{"formula": "rutile titanium dioxide", "sg": "#136", "case": "Mg-vacancy pair (Mg_Ti–V_O), charge -1, spin 1/2, about C1 symmetry, nucleus: Ti with 6 O at 1.88 to 2.02 Å, 2.93 Å from the atom with the most spin", "xc": "DD-PBE0 on HSE06 geometries", "remark": "hardly checked against measurements for such a metal; the orbital term is left out, and may be large", "axial ⁴⁷Ti hyperfine coupling b (A∥ = a + 2b) [MHz]": -1.21}
{"formula": "the reaction H2* + Br* → HBr* + H* on Mo(321) precovered with 7.2 Br per nm²", "case": "1.11 nm² cell", "xc": "harmonic transition-state theory on r2SCAN+rVV10//rev-vdW-DF2", "remark": "the same calculation in rev-vdW-DF2 missed its lab check on clean surfaces' barriers; the barrier may be too high, as the path starts above the reactants' lowest state; the layer rearranges into a higher form than its reference, and a lower one may exist; only an estimate, as no saddle converged", "log10 of the forward rate constant in s⁻¹ (200 °C, per site at unit coverages)": -15.8, "log10 of the forward rate constant in s⁻¹ (300 °C, per site at unit coverages)": -10.8, "log10 of the forward rate constant in s⁻¹ (400 °C, per site at unit coverages)": -7.2, "log10 of the backward rate constant in s⁻¹ (300 °C, per site at unit coverages)": -3.6}
{"formula": "zinc blende BeO doped with 25% Mg on the cation sites", "case": "stress-free, one quasi-random Be36Mg12O48 cell", "xc": "PBEsol", "remark": "not checked against measurements", "lattice constant a [Å]": 3.994}
{"formula": "W2C (ditungsten carbide)", "sg": "#162", "case": "nitrogen trapped by the tungsten vacancy, N next to 5 W and 2 C", "xc": "r2SCAN", "remark": "rough, from a coarse k-mesh", "relaxation volume [Å³]": -0.5}
{"formula": "bare AlN(10-10)", "case": "ordered monolayer of the thiol C6HF5S (R-SH → RS* + H*, R = pentafluorophenyl, H* on a surface anion)", "xc": "optB88-vdW on rev-vdW-DF2 geometries", "remark": "not checked against measurements; a small difference, which magnifies errors", "reaction energy per added molecule (on going from 2.59 to 3.24 per nm², negative if favourable) [eV]": -3.9, "reaction energy per added molecule (on going from 3.24 to 4.32 per nm², negative if favourable) [eV]": -2.1}
{"formula": "the second intermediate in the aqueous cleavage of the Si-N bond of Si(NH2)3-NHSiF3 (a cluster model of silicon nitride) by HF with H3O⁺", "case": "3 further explicit waters, etchant at 1 mol/L, its parts already together, associative path; at this point: adduct", "xc": "B3LYP-D4/C-PCM", "Si-F distance (new bond) [Å]": 1.709, "angle between the new bond and the bond to the leaving group [degrees]": 89}
{"formula": "amorphous ZrO2 network", "case": "one triplet O2 molecule, at one cell's lowest site, centred 1.36 Å from the nearest atom of the undisturbed glass, closest contact O to Zr 2.32 Å", "xc": "r2SCAN on r2SCAN+rVV10 geometries", "remark": "not checked against measurements; a learned potential made the glass; bonds of the glass change; the search can miss sites where the gas takes an electron or reacts; the gas is partly an ion, which semilocal DFT favours; some of the gas's spin passes to the glass", "solution energy (from the free gas, negative if bound) [eV]": 1.20}
{"formula": "RuSi (ruthenium monosilicide)", "sg": "#221", "case": "Nb-on-Si substitution (Nb_Si), rich limits set by the pure elements or spontaneous vacancies, ignoring other compounds", "xc": "optB86b-vdW on r2SCAN geometries", "remark": "not checked against measurements; may not be converged with the cell's size", "solution energy (Ru-rich, Nb from bulk Nb) [eV]": 0.42, "solution energy (Si-rich, Nb from bulk Nb) [eV]": 1.03}
{"formula": "4L GaS (AbbA/BccB/CbbC/BaaB)", "case": "sites lettered from the bottom, anions in capitals", "xc": "LDA", "remark": "not checked against measurements", "lattice constant (fixed at the lone layer's) [Å]": 3.532, "electrostatic potential step (vacuum above minus below) [mV]": -46.1, "out-of-plane 2D polarization (positive upward) [pC/m]": -0.408}
{"formula": "amorphous In-Ga-Zn oxide (In:Ga:Zn = 2:1:2)", "case": "O atom (bonded to 3 In and 1 Zn; 3.13 Å from the defect) at interstitial H (charge -1; as a hydroxyl; nearest metals Zn at 2.6 Å, In at 2.6 Å, In at 2.9 Å, In at 2.9 Å and In at 3.0 Å)", "xc": "r2SCAN", "remark": "not checked against measurements; a learned potential made the glass; it may ionize in a larger cell; metals trap two of the electrons, and in HSE06 such forms are almost never as stable as charge +1; without the cell's charged background, about 0.2 eV higher per unit of positive charge; with the core hole its sign may differ", "initial-state O 1s binding-energy shift (relative to its element's mean in the defect-free film) [eV]": -0.18, "initial-state O 1s binding-energy shift (relative to the same atom without the defect) [eV]": -0.33}
{"formula": "zinc blende gallium arsenide", "sg": "#216", "case": "C-Sn pair (C_As–Sn_Ga), charge 0, C3v symmetry, local vibrational mode: the 2nd highest of 2, mainly a stretch of Sn-C", "xc": "RPBE at r2SCAN's lattice", "harmonic wavenumber (64-site cell, one k-point) [cm-1]": 521}
{"formula": "aqueous cleavage of the Zn-O bond of Zn(OH)(H2O)2-OSn(OH)3 (a cluster model of an oxide of In, Ga, Zn or Sn, such as IGZO or ITO) by HF with H3O⁺", "case": "3 further explicit waters, etchant at 1 mol/L, its parts already together, a path on which the metal first binds the new group", "xc": "ωB97M-V/C-PCM//B3LYP-D4", "remark": "this method missed its lab check; the metal has fewer neighbors than in many solids, so may react far more easily than its film; the metal may hold too few waters; ωB97M-V's barriers on metals are below measured ones; forms with a further bridge, which can be much lower, were left out", "Gibbs energy barrier at 25 °C (largest rise from the reactants or any minimum reached first) [kJ/mol]": 54.4, "log10 of the Eyring rate per bond in s⁻¹ (25 °C, 1 mol/L of preassociated etchant)": 3.3}
{"formula": "N on the O sublattice at the 180° domain boundary on (010) in polar orthorhombic HfO2 (Pca2_1, No. 29)", "case": "with the tetragonal pattern reversed and the polar layers in register, which is locally Pbca, at -2% biaxial strain across the polar axis, charge -1, defect at (0.25, 0.75, 0.25) of the non-polar parent's cell, 3-fold O site, one defect per 52 Å² of wall", "xc": "HSE06 on r2SCAN+rVV10 geometries", "remark": "not checked against measurements; uncorrected for its images' field, which can attract the wall", "binding energy to the wall (positive if they attract) [eV]": 0.043, "size of its energy difference between the two domains [eV]": 0.002}
{"formula": "CuAu-I ordered In0.5Ga0.5As", "case": "C-Sn pair (C_As–Sn_In), In and Ga in alternate (001) planes (the real alloy is mostly random), charge 0, atom: Sn with 1 C at 2.21 Å and 3 As at 2.65 to 2.67 Å, part of the defect", "xc": "PBEsol ΔSCF on r2SCAN geometries", "remark": "such values missed their lab check, which had only other elements; one k-point can split like atoms by about 0.3 eV", "core-level Sn 3d binding-energy shift (relative to Sn on In's site at charge +1) [eV]": -0.23}
{"formula": "β-gallium(III) oxide", "case": "Mg-Si pair (Mg_Ga–Si_Ga), charge +1, spin 1/2, on the Ga site with 4 O at a mean 1.84 Å and the Ga site with 6 O at a mean 2.00 Å, about C1 symmetry, nucleus: Ga with 4 O at 1.81 to 1.92 Å, 1.92 Å from the atom with the most spin", "xc": "PBEsol on HSE06 geometries", "quadrupole coupling eQVzz/h of ⁶⁹Ga [MHz]": 27.2, "net spin on the atom (in its Voronoi cell) [electrons]": -0.004}
{"formula": "amorphous ternary oxide containing indium and zinc in a mole ratio of 1 to 2", "case": "In atom (bonded to 5 O; to 6 O without the defect; 2.79 Å from the defect) at an O vacancy holding one H (charge -1; as H on metal; the missing O was bonded to 3 In and 2 Zn; nearest metals In at 1.8 Å, Zn at 2.1 Å, In at 2.3 Å, In at 2.8 Å and Zn at 2.9 Å)", "xc": "r2SCAN", "remark": "such values missed their lab check, which had only other elements; a learned potential made the glass; it may ionize in a larger cell; metals trap two of the electrons, and in HSE06 such forms are almost never as stable as charge +1; the sign means little, as η is near 1", "quadrupole coupling C_Q of ¹¹⁵In [MHz]": -191, "field-gradient asymmetry η": 0.94}
{"formula": "bilayer of GaSe-type In2SSe (S-In-In-Se from the bottom) on InSe midway between AbbA BaaB and AbbA CbbC stacking", "case": "sites lettered from the bottom, anions in capitals, strained to a common lattice", "xc": "r2SCAN+rVV10", "remark": "not checked against measurements", "energy relative to AbbA BaaB stacking [meV per unit cell]": 20.48, "interlayer spacing between the facing atomic planes [Å]": 3.203, "electrostatic potential step (vacuum above minus below) [mV]": 143.6}
{"formula": "gas-phase abstraction Ir(EtCp)(CO)2 + NH2 → Ir(cyclo[C(CH2CH2)CHCHCHCH])(CO)2 + NH3", "xc": "ωB97M-V//ωB97X-D3(BJ)", "remark": "this method missed its lab check on activation energies", "activation enthalpy at 298 K (from separated reactants, doublet path) [kJ/mol]": 28.9}
{"formula": "ZrB2 (zirconium diboride)", "sg": "#191", "case": "Cr-on-Zr substitution (Cr_Zr), rich limits set by the pure elements or spontaneous vacancies, ignoring other compounds", "xc": "r2SCAN", "remark": "not checked against measurements; may not be converged with the cell's size", "solution energy (Zr-rich, Cr from bulk Cr) [eV]": 3.39, "solution energy (B-rich, Cr from bulk Cr) [eV]": 0.19}
{"formula": "polar orthorhombic ZrO2 (space group 29) with cation-site Nd at 6.25% and compensating O vacancies on 1.56% of the O sublattice", "case": "(111) film at 0% biaxial strain, one quasi-random Zr30Nd2O63 cell, lowest unconstrained path found for polarization reversal in 32 formula units", "xc": "PBEsol", "remark": "not checked against measurements", "switching barrier [meV per formula unit]": 25.6}
{"formula": "Sn-substituted Pbca HfO2 (antipolar orthorhombic), Sn/(all cations) = 6.25%", "case": "clamped to the polar phase's (111) plane at -2% biaxial strain, in its own lowest orientation, one quasi-random Hf30Sn2O64 cell", "xc": "r2SCAN", "remark": "not checked against measurements", "energy relative to the polar Pca21 film [meV per formula unit]": -24.2}
{"formula": "amorphous In-Ga-Zn-O (In:Ga:Zn = 3:1:1)", "case": "Zn atom (neighbours O at 1.95, 2.08, 2.10 and 2.17 Å; H at 1.70 Å; nearest metal Ga at 2.82 Å; 1.7 Å from the defect) at an O vacancy with one H 2.9 Å away (charge -1; as H on metal; the missing O was bonded to 2 In, 1 Ga and 1 Zn; the metals nearest to the vacant site are In at 1.4 Å, Ga at 1.7 Å, In at 2.5 Å, Zn at 2.5 Å and In at 3.6 Å)", "xc": "r2SCAN", "remark": "not checked against measurements; a learned potential made the glass; metals trap two of the electrons, and in HSE06 such forms are almost never as stable as charge +1; without the cell's charged background, about 0.2 eV higher per unit of positive charge; with the core hole its sign may differ", "initial-state Zn 1s binding-energy shift (relative to its element's mean in the defect-free film) [eV]": 0.39, "initial-state Zn 1s binding-energy shift (relative to the same atom without the defect) [eV]": 0.34}
{"formula": "bare monoclinic HfO2 (-111) slab", "case": "band of the Si-O stretch of O bonded to two Hf and Si (mixed with the skeletal bend at Si bonded to three C and O; one mode per cell) at the reacting site after the step SiMe3Cl → SiMe3* + Cl*, 1.3 nm² cell", "xc": "PBEsol", "remark": "such values missed their lab check in r2SCAN+rVV10; the product may have lower forms", "harmonic wavenumber [cm-1]": 847}
{"formula": "reaction Ir(hfac)(CO)2* → Ir(CO)2* + hfac* on Ir(111) precovered with 5.6 NH per nm²", "case": "1.61 nm² cell, hfac: hexafluoroacetylacetonate", "xc": "optB88-vdW//rev-vdW-DF2", "remark": "the same calculation in rev-vdW-DF2 missed its lab check on clean surfaces' barriers; the layer has a lower arrangement that the search missed; the barrier may be too high, as the path starts above the reactants' lowest state; counts from the reactant's rearranged layer; the top may be too high, as its layer is in a higher form than the reactant's; the search may have missed a lower arrangement of the layer", "energy of the transition state relative to the gas-phase reactant [eV]": -1.11}